Calculated properties

TmZn2 (#74) | r2SCAN, Reuss's bound at 300 K | Reuss bulk modulus at 300 K by r2SCAN: 74.7 GPa
Be2SiS4 (#121) | r2SCAN, Reuss's bound at 300 K | Reuss bulk modulus at 300 K by r2SCAN: 64 GPa